DFT results

With r2SCAN, we obtain for Li8Hg3 (R-3m) an imaginary part of the dielectric constant due to interband transitions at 0.5 eV of 97, an imaginary part of the dielectric constant due to interband transitions at 0.75 eV of 43, an imaginary part of the dielectric constant due to interband transitions at 1 eV of 24, an imaginary part of the dielectric constant due to interband transitions at 1.25 eV of 14, an imaginary part of the dielectric constant due to interband transitions at 1.5 eV of 6.9 and an imaginary part of the dielectric constant due to interband transitions at 2 eV of 2.8.

Calculations on VMgF₆ (C2, No. 5) with r²SCAN+U yield an average Bader volume per Mg atom of 4.6 Å^3, an average Bader volume per V atom of 6.4 Å^3 and an average Bader volume per F atom of 13.5 Å^3.

With r2SCAN, we obtain for AlPt₂GdSi (P4/nmm, No. 129) a ρ × λ (worst axis) of 23.3 ×10⁻¹⁶ Ω m².

With r²SCAN+rVV10, we obtain for AuCuK₂Br₆ (I4/mmm, No. 139) an electron effective mass m* of 0.25 m_e.

With r²SCAN+U, we obtain for Li2MnV(PO4)2F2 (P-1) a NN P–O separation of 1.53 Å, a NN Li–F separation of 1.87 Å, a NN Mn–O separation of 1.92 Å and a NN V–F separation of 1.92 Å.

With r²SCAN+rVV10, we obtain for NaCmPo₂ (R3̄m, No. 166) an abs(m_s) on Cm (SOC) of 6.72 μ_B.

With r2SCAN, we obtain for Ga₅FeY (P4/mmm, No. 123) a ΔE_f of -0.4 eV/atom.

Calculations on CuNpF6 (P-1) with r²SCAN+U yield an average partial charge on copper by Bader partitioning of 1.46 e, an average partial charge on neptunium by Bader partitioning of 2.84 e and an average partial charge on fluorine by Bader partitioning of -0.72 e.

Calculations on PdAg8Au3 (P2/m) with r2SCAN yield an average partial charge on palladium by Bader partitioning of -0.17 e, an average partial charge on silver by Bader partitioning of 0.12 e and an average partial charge on gold by Bader partitioning of -0.27 e.

Calculations on GaPdNb (I4mm, No. 107) with r2SCAN yield an imaginary part of the dielectric constant due to interband transitions at 0.5 eV of 11, an imaginary part of the dielectric constant due to interband transitions at 0.75 eV of 23, an imaginary part of the dielectric constant due to interband transitions at 1 eV of 38, an imaginary part of the dielectric constant due to interband transitions at 1.25 eV of 36, an imaginary part of the dielectric constant due to interband transitions at 1.5 eV of 30 and an imaginary part of the dielectric constant due to interband transitions at 2 eV of 22.

Calculations on CoInTaSe3 (P21/m) with r2SCAN yield a NN Co–Se separation of 2.37 Å, a NN Ta–Se separation of 2.52 Å and a NN In–Se separation of 3.04 Å.

Calculations on Pb₃BaO₄ (P6̄2c, No. 190) with r2SCAN yield an energy spacing of the two uppermost valence bands of 0.00 eV.

Calculations on InZn₂Mg₅ (I4/mcm, No. 140) with r2SCAN yield a ΔE_f of -0.1 eV/atom.

Calculations on C₁₀H₂₀N₂O₃ (P1, No. 1) with r²SCAN+rVV10 yield an electron density-of-states effective mass of 6.4 m_e, an effective conduction band density of states (300 K) of 4e+20 per cm³, a gap to the next-higher conduction band of 0.04 eV, a density of states effective mass of holes of 16 m_e, a valence band effective density of states N_v at 300 K of 1.6e+21 per cm³ and an energy spacing of the two uppermost valence bands of 0.02 eV.

Calculations on InAuTi₄ (Cmmm, No. 65) with r2SCAN yield a V/N of 18 Å³ per atom.

With r²SCAN shifted to the HSE06 gap, we obtain for Bi2InRhO6 (P21/c) a calculated absorption onset relative to the band gap of 0.06 eV, a direct optical absorption onset E_onset at 10 μm⁻¹ of 2.80 eV, an optical absorption coefficient for vertical transitions at a wavelength of 589 nm of 0.00 per μm and a theoretical maximum power conversion efficiency of a 0.5 μm thick solar cell from direct absorption of 16.0 %.